rhombohedral BaPtF in R-3m / r²SCAN / rms displacement along one axis at 298 K (Ba) 0.099 Å / rms displacement along one axis at 298 K (Pt) 0.087 Å / rms displacement along one axis at 298 K (F) 0.127 Å
pyrochlore Tm2Mn2O7 / r²SCAN+U / rms displacement along one axis at 298 K (Tm) 0.072 Å / rms displacement along one axis at 298 K (Mn) 0.050 Å / rms displacement along one axis at 298 K (O) 0.067 Å
orthorhombic CaInAlS4 in Cmcm / r²SCAN / rms displacement along one axis at 298 K (Ca) 0.112 Å / rms displacement along one axis at 298 K (In) 0.116 Å / rms displacement along one axis at 298 K (Al) 0.104 Å / rms displacement along one axis at 298 K (S) 0.121 Å
monoclinic Sr2NdTaO6 in P2_1/c / r²SCAN / rms displacement along one axis at 298 K (Sr) 0.091 Å / rms displacement along one axis at 298 K (Nd) 0.070 Å / rms displacement along one axis at 298 K (Ta) 0.059 Å / rms displacement along one axis at 298 K (O) 0.096 Å
hexagonal GaHf3N2 in P6_3/mmc / r²SCAN / rms displacement along one axis at 298 K (Ga) 0.092 Å / rms displacement along one axis at 298 K (Hf) 0.054 Å / rms displacement along one axis at 298 K (N) 0.061 Å
AlMoO(PO4)2 in P4/ncc / r²SCAN+U / rms displacement along one axis at 298 K (Al) 0.086 Å / rms displacement along one axis at 298 K (Mo) 0.078 Å / rms displacement along one axis at 298 K (P) 0.080 Å / rms displacement along one axis at 298 K (O) 0.121 Å
orthorhombic Ba4Mn2O7 in Cmce / r²SCAN+U / rms displacement along one axis at 298 K (Ba) 0.080 Å / rms displacement along one axis at 298 K (Mn) 0.067 Å / rms displacement along one axis at 298 K (O) 0.091 Å
CsCl-type LaHg / r²SCAN / rms displacement along one axis at 298 K (La) 0.139 Å / rms displacement along one axis at 298 K (Hg) 0.167 Å
Nd4Sb3 in I-43d / r²SCAN+rVV10 / rms displacement along one axis at 298 K (Nd) 0.095 Å / rms displacement along one axis at 298 K (Sb) 0.091 Å
orthorhombic Pd2Sn / r²SCAN / rms displacement along one axis at 298 K (Pd) 0.102 Å / rms displacement along one axis at 298 K (Sn) 0.095 Å
monoclinic Ga2Te5 in C2/m / r²SCAN+rVV10 / rms displacement along one axis at 298 K (Ga) 0.129 Å / rms displacement along one axis at 298 K (Te) 0.129 Å
hexagonal Ti2InN in P6_3/mmc / r²SCAN / rms displacement along one axis at 298 K (Ti) 0.061 Å / rms displacement along one axis at 298 K (In) 0.074 Å / rms displacement along one axis at 298 K (N) 0.065 Å